PBEsol run on Si: the Si(001) surface with 1 Sb, 1 Si and 3 H added, structure b35f54 finished: energy relative to the starting structure = -2.05 eV
PBEsol run on HfO2: polar orthorhombic HfO2 with 1 O, 1 Si, 1 Y and 1 H added, and 2 Hf removed, in charge state −2, structure deeffa finished: energy relative to the starting structure = -0.53 eV